Computed values

crystal  case  method  remark  result
ZrO$_2$ (polar orthorhombic Pca2₁) doped with Tm on 6.25% of the cation sublattice and charge-balanced by vacancies on 1.56% of O sites  stress-free, one quasi-random Zr30Tm2O63 cell  r²SCAN  -  mean static relative permittivity at constant strain 25.8; κ along the long axis a (static, fixed strain) 21.6; ε$_{22}$^S (static) 27.3; κ along the polar axis c (static, fixed strain) 28.7
RP-type layered perovskite Ca$_4$Hf$_3$O$_{10}$  (001) film at 0% biaxial strain, space group P21/c, the ideal Ruddlesden-Popper cell's axes a ≤ b, single domain at 0 K and fixed strain  GGA-PBEsol  not checked against measurements; the Ruddlesden-Popper cell can't hold tilts that may lower it  ⟨ε$_s$⟩ 24.6; static dielectric constant ε$_s$ normal to the film plane 23.9; static dielectric tensor component ε$_{aa}$ 24.9; total (electronic + ionic) dielectric constant along b 24.9; ε$_c$(0) 23.9
(Na, Nb) co-substituted perovskite CaTiO$_3$ (2 Na on Ca sites and 2 Nb on Ti sites per 8 formula units)  one quasi-random cell, stress-free, space group P1, pseudocubic axes a ≤ b ≤ c, single domain at 0 K and fixed strain  GGA-PBEsol  the same calculation in r2SCAN+rVV10 missed its lab check; the perovskite cell's tilts and polarity may come from its cation order; the cell is polar, so this may be a frozen ferroelectric's response; r2SCAN+rVV10 overestimates undoped CaTiO3's permittivity  ⟨ε$_s$⟩ 129; static dielectric tensor component ε$_{aa}$ 176; total (electronic + ionic) dielectric constant along b 142; ε$_c$(0) 68.8
Y-Mo co-doped m-HfO$_2$ (P21/c), 12.5 cat% Y and 6.25 cat% Mo  stress-free, one quasi-random Hf26Y4Mo2O64 cell  HSE06  -  mean static relative permittivity at constant strain 19.1; minimum principal static dielectric constant (clamped, constant strain) 15.1; intermediate principal static dielectric constant at constant strain 20.0; highest principal static relative permittivity at constant strain 22.3
tetragonal (P42/nmc) HfO$_2$ co-doped with La on 12.5% and Si on 6.25% of the cation sites, with compensating vacancies on 3.12% of the O sites  stress-free, one quasi-random Hf26La4Si2O62 cell  r²SCAN  the same calculation in r2SCAN+rVV10 missed its lab check; the tetragonal cell is distorted, and is tetragonal only on average  mean static relative permittivity at constant strain 26.6; minimum principal static dielectric constant (clamped, constant strain) 23.9; intermediate principal static dielectric constant at constant strain 27.7; highest principal static relative permittivity at constant strain 28.2
tetragonal (P42/nmc) ZrO2 with Ge on 6.25% of the cation sites and Sn on 6.25% of the cation sites  stress-free, one quasi-random Zr28Ge2Sn2O64 cell  r²SCAN+rVV10  this method missed its lab check; the cell is held, and may deform if free; functionals disagree widely  mean static relative permittivity at constant strain 44.2; minimum principal static dielectric constant (clamped, constant strain) 17.8; intermediate principal static dielectric constant at constant strain 56.0; highest principal static relative permittivity at constant strain 58.7
tetragonal (P42/nmc) HfO2 with Y on 6.25% of the cation sites, Ce on 3.12% of the cation sites and compensating vacancies on 1.56% of the O sites  stress-free, one quasi-random Hf29Y2CeO63 cell  r²SCAN+rVV10  this method missed its lab check; the tetragonal cell is distorted, and is tetragonal only on average; linear only in small fields  mean static relative permittivity at constant strain 38.1; minimum principal static dielectric constant (clamped, constant strain) 21.3; intermediate principal static dielectric constant at constant strain 39.7; highest principal static relative permittivity at constant strain 53.4
polar orthorhombic (Pca21) Hf0.5Zr0.5O2 with Mg on 6.25% of the cation sites and W on 6.25% of the cation sites  stress-free, one quasi-random Hf14Zr14Mg2W2O64 cell  LDA  -  mean static relative permittivity at constant strain 23.5; κ along the long axis a (static, fixed strain) 20.7; ε$_{22}$^S (static) 25.6; κ along the polar axis c (static, fixed strain) 24.1
Ba-Nb co-doped m-ZrO$_2$ (P21/c), 6.25 cat% Ba and 12.5 cat% Nb  stress-free, one quasi-random Zr26Nb4Ba2O64 cell  r²SCAN  -  mean static relative permittivity at constant strain 23.7; minimum principal static dielectric constant (clamped, constant strain) 18.8; intermediate principal static dielectric constant at constant strain 24.9; highest principal static relative permittivity at constant strain 27.5
P21/c monoclinic phase of Hf$_{0.25}$Zr$_{0.75}$O$_2$ with Si dopants occupying 6.25% of cation sites  stress-free, one quasi-random Zr23Hf7Si2O64 cell  r²SCAN  -  mean static relative permittivity at constant strain 18.6; minimum principal static dielectric constant (clamped, constant strain) 15.9; intermediate principal static dielectric constant at constant strain 19.0; highest principal static relative permittivity at constant strain 21.0
monoclinic (P21/c) ZrO2 with Se on 3.12% of the anion sites  stress-free, Zr32O62Se2 cell  LDA  -  mean static relative permittivity at constant strain 21.3; minimum principal static dielectric constant (clamped, constant strain) 17.3; intermediate principal static dielectric constant at constant strain 21.7; highest principal static relative permittivity at constant strain 24.9
Hf$_{0.25}$Zr$_{0.75}$O$_2$ (polar orthorhombic Pca2₁) doped with La on 6.25% of the cation sublattice and charge-balanced by vacancies on 1.56% of O sites  stress-free, one quasi-random Zr23Hf7La2O63 cell  r²SCAN  -  mean static relative permittivity at constant strain 26.0; κ along the long axis a (static, fixed strain) 22.6; ε$_{22}$^S (static) 27.1; κ along the polar axis c (static, fixed strain) 28.2